Relaxed structures from a DFT study of S on As's site at the As core of the Frank partial of vacancy type in GaAs (F-43m)

They can include metastable forms and reference structures, such as a clean host or a free molecule. Learned potentials proposed many of the starting structures, and made any amorphous part.

The defect in the dipole's cell (As307Ga308S, charge -2, net moment 1 μB), relaxed in r2SCAN:
616
Lattice="21.3215 -21.2769 -1.8854 20.0624 21.2769 1.9412 0 0 16.0337" pbc="T T T"
Ga 26.331 -11.053 0.047
As 26.312 -8.587 0.045
Ga 28.552 -7.598 0.02
Ga 14.824 -7.413 0.048
Ga 7.859 -6.668 0.043
As 28.512 -5.189 0.029
As 14.854 -4.988 0.04
Ga 24.013 -4.545 0.048
As 7.9 -4.209 0.03
Ga 30.555 -3.862 0.045
Ga 10.271 -3.685 -0.049
Ga 3.347 -2.973 0.026
As 24.098 -2.108 0.041
Ga 29.534 -1.685 0.035
Ga 26.357 -1.217 0.027
As 3.476 -0.489 0.029
As 19.122 -18.335 0.092
Ga 21.518 -17.579 0.095
As 21.618 -15.116 0.077
Ga 23.991 -14.348 0.07
Ga 16.961 -14.102 0.08
As 24.002 -11.88 0.059
As 17.016 -11.639 0.072
Ga 19.364 -10.951 0.069
Ga 12.436 -10.423 0.072
As 19.391 -8.501 0.063
As 12.456 -7.979 0.076
Ga 21.715 -7.758 0.059
As 33.074 -7.417 0.06
Ga 35.276 -6.236 0.071
As 21.712 -5.31 0.054
Ga 17.193 -4.342 0.053
As 35.281 -3.711 0.063
Ga 37.641 -2.837 0.064
As 17.255 -1.921 0.061
Ga 19.562 -1.174 0.052
Ga 12.675 -0.831 0.055
As 37.711 -0.341 0.055
As 12.721 1.48 0.777
As 7.501 6.127 1.947
As 9.616 9.952 1.937
Ga 27.561 -14.315 2.042
Ga 29.729 -10.596 2.018
As 29.774 -8.127 2.041
Ga 11.318 -6.999 2.049
As 25.159 -5.316 2.049
As 11.332 -4.539 2.04
Ga 27.413 -4.373 2.036
As 4.485 -3.861 2.03
Ga 6.872 -3.213 2.044
As 27.722 -1.941 2.036
As 13.745 -1.793 2.05
Ga 22.985 -1.25 2.049
Ga 16.09 -1.087 2.042
As 7.095 -0.72 2.021
As 34.067 -0.286 2.046
Ga 4.789 0.295 2.003
Ga 31.873 1.004 2.032
As 22.975 1.179 2.04
As 16.244 1.314 2.05
Ga 25.282 1.955 2.032
Ga 18.506 2.101 2.038
As 5.005 2.795 1.995
Ga 7.449 3.54 2.007
As 32.157 3.484 2.023
Ga 34.546 4.037 2.026
As 25.283 4.361 2.022
As 18.476 4.531 2.014
As 11.281 4.706 2.017
Ga 27.632 4.924 2.019
Ga 13.697 5.231 2.025
Ga 20.773 5.301 2.013
As 34.662 6.52 2.016
Ga 9.735 7.403 2.033
As 27.719 7.355 2.006
As 13.984 7.659 1.989
As 20.824 7.739 1.995
Ga 30.1 7.857 2.008
Ga 23.139 8.473 1.999
Ga 16.239 8.569 1.981
As 30.126 10.309 1.999
As 23.175 10.914 1.986
As 16.287 11.027 1.97
Ga 11.681 11.366 1.966
Ga 25.516 11.589 1.99
Ga 18.591 11.859 1.976
As 25.553 14.031 1.978
As 18.629 14.321 1.964
Ga 20.967 15.097 1.97
As 21.037 17.558 1.959
As 22.708 -18.405 2.1
Ga 17.952 -17.485 2.096
As 25.185 -15.152 2.067
As 18.084 -15.008 2.083
Ga 20.453 -14.279 2.081
As 20.502 -11.814 2.072
As 27.525 -11.797 2.052
As 13.554 -11.34 2.074
Ga 22.845 -11.051 2.064
Ga 15.91 -10.721 2.075
As 22.86 -8.59 2.06
As 15.93 -8.274 2.074
Ga 25.173 -7.771 2.051
As 8.96 -7.587 2.054
Ga 18.276 -7.626 2.067
Ga 31.894 -6.745 2.061
As 18.294 -5.188 2.066
Ga 20.608 -4.456 2.059
Ga 13.741 -4.177 2.059
As 31.887 -4.233 2.055
Ga 34.056 -2.91 2.059
As 20.679 -2.017 2.056
Ga 38.961 0.463 2.055
As 12.696 1.526 3.277
Ga 14.993 2.152 3.949
As 12.449 -7.944 4.048
Ga 28.532 -7.567 4.048
As 28.501 -5.167 4.049
Ga 3.36 -2.96 4.032
Ga 29.531 -1.68 4.021
Ga 19.54 -1.165 4.048
Ga 12.645 -0.786 4.009
As 3.509 -0.478 4.008
Ga 1.178 0.399 4.001
As 30.532 0.512 4.041
Ga 35.365 0.531 4.041
As 26.388 1.157 4.047
Ga 21.838 2.019 4.041
As 8.57 2.61 4.032
As 35.627 3.058 4.034
Ga 11.02 3.332 3.993
Ga 3.794 3.644 3.986
As 28.727 4.122 4.044
As 15.041 4.55 3.967
As 21.88 4.453 4.023
Ga 31.118 4.483 4.039
Ga 24.19 5.19 4.038
Ga 17.325 5.355 4
As 31.214 6.937 4.019
Ga 33.582 7.48 4.023
As 24.258 7.618 4.002
As 17.404 7.789 3.984
Ga 26.6 8.268 3.988
Ga 12.801 8.353 4.001
Ga 19.702 8.581 3.996
As 26.636 10.698 3.988
As 12.903 10.783 3.975
As 19.736 11.031 3.983
Ga 29.012 11.238 4
Ga 15.13 11.81 3.976
Ga 22.061 11.788 3.988
As 22.109 14.242 3.976
As 15.155 14.285 3.963
Ga 24.461 14.949 3.984
Ga 17.47 15.147 3.967
As 17.508 17.615 3.956
Ga 19.877 18.407 3.961
As 19.977 20.883 3.952
As 19.124 -18.336 4.103
Ga 21.519 -17.582 4.105
As 21.617 -15.118 4.086
Ga 23.987 -14.35 4.076
Ga 16.964 -14.107 4.086
As 23.995 -11.882 4.071
As 17.018 -11.643 4.077
Ga 26.318 -11.052 4.059
Ga 19.367 -10.953 4.077
Ga 12.439 -10.394 4.063
As 26.307 -8.585 4.06
As 19.393 -8.502 4.071
Ga 21.719 -7.76 4.066
Ga 14.815 -7.382 4.087
As 33.069 -7.405 4.076
Ga 7.858 -6.649 4.06
Ga 35.275 -6.233 4.076
As 21.716 -5.313 4.061
As 14.833 -4.95 4.103
Ga 24.018 -4.549 4.056
Ga 17.177 -4.322 4.066
As 7.9 -4.19 4.059
Ga 30.552 -3.855 4.058
As 35.28 -3.708 4.063
Ga 10.261 -3.616 4.097
Ga 37.641 -2.836 4.07
As 24.099 -2.112 4.055
As 17.226 -1.9 4.053
Ga 26.36 -1.224 4.051
As 37.713 -0.34 4.057
Ga 8.292 0.097 4.057
As 19.538 1.267 4.074
As 10.916 6.859 4.06
As 10.335 -1.236 4.595
Ga 28.605 1.832 4.801
As 7.41 6.199 5.95
Ga 9.555 7.598 5.87
As 9.538 10.075 5.948
As 4.489 -3.846 6.039
Ga 4.728 0.328 6.024
Ga 31.932 0.885 6.042
As 22.929 1.17 6.043
Ga 25.207 1.917 6.038
Ga 18.341 2.12 6.05
As 4.979 2.822 5.998
As 32.155 3.421 6.032
Ga 7.408 3.626 6.005
Ga 34.533 4.028 6.037
As 25.319 4.346 6.026
As 18.446 4.547 6.025
Ga 13.854 5.107 6.013
Ga 27.653 5.063 6.024
Ga 20.755 5.292 6.022
As 34.663 6.513 6.029
As 27.705 7.457 6.013
As 14.012 7.562 5.963
As 20.838 7.734 5.995
Ga 30.104 7.881 6.017
Ga 16.251 8.531 6.001
Ga 23.15 8.477 6.003
As 30.134 10.33 6.008
As 23.18 10.917 5.993
As 16.287 10.998 5.977
Ga 11.677 11.382 5.967
Ga 25.525 11.577 5.998
Ga 18.589 11.852 5.986
As 25.559 14.026 5.99
As 18.629 14.316 5.972
Ga 20.97 15.1 5.978
As 21.046 17.562 5.966
As 22.706 -18.406 6.116
Ga 17.953 -17.484 6.105
As 25.158 -15.151 6.095
As 18.087 -15.007 6.093
Ga 20.457 -14.279 6.093
Ga 27.517 -14.314 6.071
As 20.503 -11.814 6.082
As 27.503 -11.794 6.075
As 13.546 -11.321 6.077
Ga 22.844 -11.052 6.079
Ga 15.91 -10.734 6.081
Ga 29.682 -10.555 6.054
As 22.859 -8.59 6.072
As 15.933 -8.293 6.076
As 29.762 -8.094 6.068
Ga 25.171 -7.771 6.068
As 8.979 -7.58 6.06
Ga 18.275 -7.625 6.073
Ga 11.358 -7.051 6.069
Ga 31.89 -6.726 6.074
As 25.159 -5.315 6.063
As 18.289 -5.189 6.068
As 11.37 -4.624 6.066
Ga 20.603 -4.459 6.063
Ga 27.412 -4.369 6.062
As 31.884 -4.217 6.069
Ga 13.702 -3.972 6.078
Ga 6.864 -3.144 6.057
Ga 34.071 -2.921 6.068
As 20.652 -2.023 6.058
As 27.739 -1.938 6.054
As 13.777 -1.522 6.092
Ga 22.963 -1.258 6.054
Ga 16.133 -1.023 6.056
As 6.998 -0.623 6.064
As 34.129 -0.313 6.055
Ga 38.967 0.461 6.062
As 16.007 1.385 6.071
As 12.065 3.459 6.225
Ga 28.603 1.835 7.273
As 10.371 -1.188 7.492
As 10.688 6.934 7.878
As 14.833 -4.946 8.046
As 7.919 -4.178 8.043
Ga 10.274 -3.575 8.022
Ga 3.363 -2.954 8.04
Ga 26.357 -1.217 8.044
As 3.51 -0.47 8.044
Ga 8.378 0.192 8.02
Ga 1.176 0.398 8.028
As 30.529 0.516 8.041
As 26.387 1.163 8.033
As 19.539 1.27 8.025
Ga 21.838 2.021 8.042
As 8.602 2.825 8.028
As 35.628 3.056 8.042
Ga 3.791 3.647 8.002
As 28.726 4.129 8.011
Ga 10.724 4.402 8.044
As 21.88 4.456 8.028
Ga 31.119 4.484 8.019
Ga 24.191 5.193 8.011
As 31.214 6.939 8.019
Ga 33.578 7.494 8.025
As 24.257 7.622 8.014
As 17.456 7.792 7.992
Ga 12.833 8.223 7.954
Ga 26.6 8.271 8.034
Ga 19.741 8.59 7.999
As 12.878 10.693 7.956
As 26.638 10.702 8.014
As 19.751 11.039 7.989
Ga 29.012 11.246 8.011
Ga 15.11 11.773 7.971
Ga 22.073 11.797 7.995
As 15.144 14.263 7.965
As 22.117 14.252 7.984
Ga 24.468 14.963 7.987
Ga 17.463 15.138 7.972
As 17.506 17.61 7.962
Ga 19.881 18.407 7.967
As 19.996 20.885 7.956
As 19.122 -18.337 8.112
Ga 21.516 -17.579 8.117
As 21.618 -15.116 8.105
Ga 23.988 -14.347 8.108
Ga 16.965 -14.104 8.096
As 23.992 -11.88 8.091
As 17.019 -11.641 8.087
Ga 26.314 -11.052 8.086
Ga 19.368 -10.951 8.085
Ga 12.434 -10.401 8.087
As 26.305 -8.585 8.079
As 19.393 -8.5 8.077
As 12.447 -7.95 8.09
Ga 21.717 -7.758 8.075
Ga 28.532 -7.572 8.085
Ga 14.812 -7.38 8.063
As 33.073 -7.423 8.071
Ga 7.868 -6.639 8.055
Ga 35.276 -6.242 8.081
As 21.714 -5.31 8.067
As 28.501 -5.169 8.076
Ga 24.015 -4.546 8.065
Ga 17.177 -4.315 8.066
Ga 30.549 -3.853 8.077
As 35.281 -3.715 8.077
Ga 37.641 -2.839 8.078
As 24.097 -2.109 8.056
As 17.22 -1.893 8.07
Ga 29.53 -1.677 8.062
Ga 19.535 -1.163 8.065
Ga 12.641 -0.598 8.141
As 37.713 -0.343 8.068
Ga 35.365 0.529 8.066
As 15.086 4.543 8.065
Ga 17.358 5.36 8.057
Ga 14.931 2.141 8.187
As 12.59 1.759 8.859
Ga 9.489 7.589 9.852
As 9.537 10.057 9.938
Ga 11.689 11.359 9.947
As 4.498 -3.845 10.048
Ga 6.887 -3.179 10.039
As 7.124 -0.669 10.038
Ga 4.796 0.305 10.046
Ga 31.873 1.004 10.049
As 22.972 1.183 10.049
Ga 25.279 1.959 10.046
As 4.98 2.809 10.024
As 32.158 3.484 10.039
Ga 7.396 3.594 10.018
Ga 34.547 4.037 10.042
As 25.279 4.366 10.034
Ga 27.629 4.928 10.035
Ga 20.788 5.306 10.041
As 7.387 6.179 9.984
As 34.665 6.52 10.03
As 27.719 7.359 10.023
As 14.101 7.673 9.953
As 20.838 7.746 10.018
Ga 30.101 7.862 10.025
Ga 23.151 8.48 10.019
Ga 16.337 8.597 9.985
As 30.128 10.315 10.014
As 23.185 10.923 10.003
As 16.31 11.041 9.978
Ga 25.525 11.603 10.007
Ga 18.612 11.874 9.988
As 25.565 14.047 9.995
As 18.64 14.331 9.979
Ga 20.979 15.109 9.985
As 21.05 17.569 9.976
As 22.704 -18.405 10.126
Ga 17.95 -17.487 10.114
As 25.187 -15.154 10.12
As 18.083 -15.011 10.102
Ga 20.451 -14.28 10.106
Ga 27.561 -14.313 10.122
As 20.499 -11.815 10.093
As 27.518 -11.801 10.097
As 13.555 -11.34 10.08
Ga 22.84 -11.05 10.094
Ga 15.91 -10.72 10.085
Ga 29.734 -10.629 10.104
As 22.855 -8.589 10.082
As 15.93 -8.271 10.074
As 29.778 -8.153 10.085
Ga 25.166 -7.769 10.081
As 8.965 -7.582 10.063
Ga 18.276 -7.621 10.077
Ga 11.321 -6.985 10.079
Ga 31.895 -6.757 10.078
As 25.155 -5.314 10.073
As 18.292 -5.183 10.068
As 11.333 -4.519 10.079
Ga 20.606 -4.452 10.068
Ga 27.405 -4.362 10.077
As 31.889 -4.244 10.074
Ga 13.732 -4.119 10.066
Ga 34.056 -2.915 10.073
As 20.675 -2.013 10.059
As 27.717 -1.932 10.066
As 13.727 -1.723 10.072
Ga 22.981 -1.246 10.059
Ga 16.085 -1.068 10.084
As 34.067 -0.289 10.06
Ga 38.96 0.461 10.068
As 16.242 1.33 10.066
Ga 18.505 2.105 10.059
As 18.494 4.536 10.055
Ga 13.968 5.271 10.094
As 11.561 4.739 10.461
As 12.755 1.483 11.383
As 10.889 6.892 11.697
Ga 12.922 8.31 11.939
Ga 3.349 -2.968 12.043
Ga 29.532 -1.684 12.039
As 3.479 -0.484 12.018
Ga 1.157 0.399 12.018
Ga 15.038 2.14 12.002
As 8.583 2.56 12.017
Ga 3.791 3.642 12.024
As 21.89 4.455 12.049
As 31.214 6.937 12.034
Ga 33.582 7.48 12.034
As 24.261 7.622 12.024
As 17.421 7.791 12.018
Ga 26.602 8.272 12.007
Ga 19.718 8.586 12.022
As 12.896 10.745 11.957
As 26.64 10.703 12.004
As 19.744 11.036 12
Ga 29.016 11.242 12.015
Ga 15.133 11.792 11.98
Ga 22.069 11.794 12.004
As 15.152 14.271 11.972
As 22.117 14.25 11.993
Ga 24.471 14.962 11.999
Ga 17.469 15.141 11.981
As 17.506 17.61 11.97
Ga 19.876 18.405 11.975
As 19.975 20.882 11.962
As 19.12 -18.337 12.122
Ga 21.515 -17.582 12.128
As 21.617 -15.118 12.113
Ga 23.989 -14.35 12.117
Ga 16.959 -14.108 12.101
As 23.996 -11.882 12.099
As 17.014 -11.645 12.088
Ga 26.32 -11.054 12.099
Ga 19.362 -10.953 12.093
Ga 12.444 -10.41 12.075
As 26.306 -8.586 12.086
As 19.389 -8.502 12.082
As 12.46 -7.965 12.055
Ga 21.713 -7.757 12.082
Ga 28.54 -7.585 12.086
Ga 14.823 -7.391 12.088
As 33.077 -7.435 12.075
Ga 7.86 -6.661 12.067
Ga 35.276 -6.242 12.085
As 21.711 -5.31 12.074
As 28.506 -5.18 12.076
As 14.849 -4.96 12.083
Ga 24.011 -4.544 12.073
Ga 17.193 -4.331 12.079
As 7.9 -4.198 12.06
Ga 30.553 -3.861 12.077
As 35.281 -3.715 12.075
Ga 37.64 -2.838 12.085
As 24.094 -2.108 12.067
As 17.251 -1.91 12.064
Ga 19.559 -1.168 12.063
Ga 26.353 -1.216 12.069
Ga 12.682 -0.814 12.11
As 37.71 -0.342 12.07
Ga 8.23 0.072 12.138
As 30.533 0.509 12.058
Ga 35.362 0.527 12.055
As 26.386 1.163 12.062
As 19.553 1.264 12.085
Ga 21.849 2.021 12.057
As 35.625 3.056 12.05
As 28.727 4.121 12.058
As 15.087 4.535 12.104
Ga 31.119 4.482 12.054
Ga 24.199 5.194 12.058
Ga 17.367 5.353 12.061
Ga 10.271 -3.679 12.167
Ga 11.069 3.066 12.201
As 10.338 -1.267 12.803
Ga 28.606 1.831 12.815
Ga 9.751 7.19 13.923
As 9.656 9.837 13.901
Ga 29.8 -10.708 14.043
Ga 4.661 0.314 14.041
As 5.001 2.794 14.019
As 32.154 3.42 14.047
Ga 7.47 3.511 14.033
As 25.325 4.348 14.045
Ga 27.658 5.061 14.041
As 7.477 6.082 13.999
As 34.659 6.51 14.042
As 27.706 7.456 14.03
As 13.989 7.582 13.992
As 20.833 7.734 14.026
Ga 30.105 7.879 14.033
Ga 16.24 8.548 14.014
Ga 23.148 8.477 14.026
As 30.135 10.327 14.022
As 23.179 10.916 14.011
As 16.284 11.01 13.994
Ga 11.679 11.34 13.958
Ga 25.525 11.574 14.015
Ga 18.59 11.853 13.999
As 25.558 14.024 14.006
As 18.627 14.316 13.989
Ga 20.968 15.096 13.992
As 21.039 17.558 13.982
As 22.715 -18.407 14.13
Ga 17.948 -17.484 14.122
As 25.205 -15.16 14.11
As 18.079 -15.006 14.11
Ga 20.447 -14.277 14.11
Ga 27.592 -14.336 14.116
As 20.497 -11.812 14.099
As 27.547 -11.821 14.083
As 13.548 -11.331 14.092
Ga 22.838 -11.047 14.097
Ga 15.91 -10.741 14.094
As 22.854 -8.585 14.088
As 15.937 -8.301 14.084
As 29.803 -8.206 14.057
Ga 25.165 -7.765 14.083
As 8.972 -7.595 14.075
Ga 18.278 -7.635 14.088
Ga 11.361 -7.124 14.083
Ga 31.896 -6.767 14.079
As 25.155 -5.31 14.077
As 18.297 -5.2 14.082
As 11.409 -4.704 14.077
Ga 20.607 -4.463 14.08
Ga 27.409 -4.363 14.073
As 31.893 -4.247 14.077
Ga 13.748 -4.062 14.085
As 4.454 -3.88 14.054
Ga 6.825 -3.228 14.059
Ga 34.072 -2.933 14.082
As 20.665 -2.028 14.074
As 27.735 -1.934 14.066
As 13.857 -1.624 14.096
Ga 22.971 -1.258 14.071
Ga 16.199 -1.05 14.084
As 6.894 -0.72 14.052
As 34.128 -0.32 14.07
Ga 38.957 0.46 14.079
Ga 31.933 0.882 14.058
As 22.935 1.17 14.06
As 16.059 1.356 14.093
Ga 25.211 1.921 14.056
Ga 18.386 2.112 14.072
Ga 34.531 4.026 14.052
As 11.416 4.41 14.141
As 18.469 4.539 14.073
Ga 13.766 5.128 14.077
Ga 20.774 5.293 14.054
As 10.334 -1.271 15.349
Ga 28.605 1.832 15.289
Ga 8.22 0.059 15.976
Ga 1.158 0.399 16.045
As 8.578 2.537 16.049
Ga 3.81 3.636 16.022
As 28.728 4.126 16.029
Ga 31.119 4.482 16.036
Ga 24.201 5.191 16.032
As 31.213 6.937 16.036
S 10.888 7.188 15.975
Ga 33.578 7.487 16.041
As 24.257 7.619 16.033
As 17.4 7.783 16.022
Ga 12.891 8.384 15.99
Ga 19.701 8.575 16.021
As 26.633 10.695 16.03
As 12.896 10.804 15.981
As 19.732 11.025 16.007
Ga 29.009 11.232 16.026
Ga 15.137 11.818 15.994
Ga 22.056 11.78 16.013
As 22.099 14.233 16.001
As 15.153 14.291 15.984
Ga 24.449 14.934 16.004
Ga 17.471 15.149 15.99
As 17.507 17.617 15.979
Ga 19.878 18.409 15.984
As 19.983 20.885 15.973
As 30.531 0.511 16.056
Ga 35.363 0.527 16.083
As 26.389 1.162 16.051
As 19.558 1.257 16.052
Ga 21.852 2.017 16.064
As 35.624 3.055 16.058
As 15.001 4.549 16.093
As 21.894 4.451 16.052
Ga 17.302 5.347 16.063
Ga 26.599 8.265 16.051
Ga 15.014 2.153 16.178
Ga 11.037 3.193 16.186
